DFT results

Crystal & System & Functional & Remark & Result \\
\hline
bare Ru(0001) & reaction Ru(tmm)(CO)3 → Ru(tmm)(CO)2* + CO* (Ru(tmm)(CO)3 = tricarbonyl(trimethylenemethane)ruthenium) at a full inhibitor layer of 1,3-dimethylimidazol-2-ylidene (bound by IMe → C5H7N2* + ½ H2; 3.8 per nm²), 1.57 nm² cell & rev-vdW-DF2//r²SCAN+rVV10 & not checked against measurements; from a constrained structure, not a true saddle & ΔE$_{TS}$ (vs. separated reactants) 3.85 eV; activation energy from the adsorbed state 4.30 eV; ΔE$_{TS}$ = E$_{TS}$(with inhibitor) − E$_{TS}$(without inhibitor), best site on each surface 7.19 eV \\
clean (110) surface of tungsten & reaction Hf(NMe2)4 → C8H23HfN4* + H* (by C-H scission; Hf(NMe2)4 = tetrakis(dimethylamido)hafnium) at a full inhibitor layer of trimethylamine (bound by NMe3 → C3H8N* + ½ H2; 3.4 per nm²), less one molecule per cell,, lateral cell area: 1.48 nm² & rev-vdW-DF2//r²SCAN+rVV10 & not checked against measurements & ΔE$_{TS}$ (vs. separated reactants) 0.34 eV; activation energy from the adsorbed state 1.07 eV; ΔE$_{TS}$ = E$_{TS}$(with inhibitor) − E$_{TS}$(without inhibitor), best site on each surface 3.38 eV; ΔE$_{rxn}$ (separated reactants → adsorbed products) -1.00 eV \\
a-SiO$_{2}$ surface terminated by 4.1 Si-CH$_{3}$ nm⁻² & reaction RuO4 → RuO4 (which only trades O with the surface, and is left with no bond to it), lateral cell area: 1.45 nm² & r²SCAN+rVV10 & this method missed its lab check on barriers; a lower path may exist; may include the release of crowding strain; one patch of a glass that a learned potential made; the saddle may be that of another motion; the slab may have a lower form & ΔE$_{TS}$ (vs. separated reactants) 1.92 eV \\
amorphous HfO$_{2}$ surface bearing 6.7 OH groups per nm² & reaction O-[C3H9Si]* + HfCp2Cl2 → O-Hf(C5H5)2Cl* + [C3H9Si]Cl (HfCp2Cl2 = dichlorobis(cyclopentadienyl)hafnium) at a full inhibitor layer of (dimethylamino)trimethylsilane (bound by SiMe3(NMe2) + H* → SiC3H9* + C2H7N; 2.5 per nm²), less one molecule per cell,, lateral cell area: 1.19 nm² & HSE06-D3(BJ)//r²SCAN+rVV10 & not checked against measurements; one patch of a glass that a learned potential made & ΔE$_{TS}$ (vs. separated reactants) 1.69 eV; activation energy from the adsorbed state 3.02 eV; ΔE$_{rxn}$ (separated reactants → adsorbed products) -0.94 eV; ΔE$_{rxn}$ (separated reactants → separated products) -0.08 eV \\
amorphous Si$_{3}$N$_{4}$ with surface densities of 4.3 NH$_{2}$ and 4.3 NH per nm² & reaction [C5H7O2]* + MoO2Cl2 → Cl* + [C5H7O2]MoO2Cl at a full inhibitor layer of acetylacetone (enol) (bound by Hacac + NH2* → C5H7O2* + NH3; 3.4 per nm²), less one molecule per cell,, lateral cell area: 1.16 nm² & optB88-vdW//r²SCAN+rVV10 & not checked against measurements; its edge-sharing tetrahedra may be unusually reactive; one patch of a glass that a learned potential made; the slab has a lower form & ΔE$_{TS}$ (vs. separated reactants) 1.52 eV; activation energy from the adsorbed state 2.58 eV; ΔE$_{rxn}$ (separated reactants → adsorbed products) -0.17 eV; ΔE$_{rxn}$ (separated reactants → separated products) 0.18 eV \\
amorphous Al$_{2}$O$_{3}$ surface bearing 7.2 OH groups per nm² & reaction O-H* + MoO2Cl2 → O-MoO2Cl* + HCl at a full inhibitor layer of HCOOH (bound by HCOOH + OH* → CHO2* + H2O; 4.5 per nm²), lateral cell area: 1.11 nm² & HSE06-D3(BJ)//r²SCAN+rVV10 & not checked against measurements; an unconfirmed saddle; one patch of a glass that a learned potential made; the slab has a lower form & ΔE$_{TS}$ (vs. separated reactants) 0.60 eV; activation energy from the adsorbed state 1.70 eV \\
bare Mo(110) & reaction MoO2Cl2 → MoO2Cl* + Cl* at a full inhibitor layer of 3-hexyne (bound by hexyne → C6H9* + ½ H2; 3.3 per nm²), less one molecule per cell,, 1.54 nm² cell & rev-vdW-DF2//r²SCAN+rVV10 & not checked against measurements; an unconfirmed saddle & ΔE$_{TS}$ (vs. separated reactants) -3.62 eV; activation energy from the adsorbed state 0.47 eV \\